Formula & Space group & Case & Method & Smallest-magnitude principal value of the ¹³C hyperfine tensor [MHz] & Intermediate-magnitude principal value of the ¹³C hyperfine tensor [MHz] & A(¹³C) principal value (largest in magnitude) [MHz] & Core-polarization correction to the ¹³C Fermi-contact hyperfine coupling [MHz] \\
\hline
3C-SiC & F-43m & interstitial N, 3C polytype, charge +2, spin 1/2, about C2v symmetry, nucleus: C with 4 Si at 1.83 to 1.90 Å, 2.72 Å from the atom with the most spin, mean of 4 alike & HSE & 5.32 & 5.42 & 12.2 & -1.92 \\
diamond (carbon) & - & Cl_C center, charge -1, spin 1, about C2v symmetry, nucleus: C with 3 C at 1.48 to 1.49 Å and 1 Cl at 2.08 Å, with the most spin, mean of 2 alike & HSE & 57.2 & 57.7 & 156 & -39.1 \\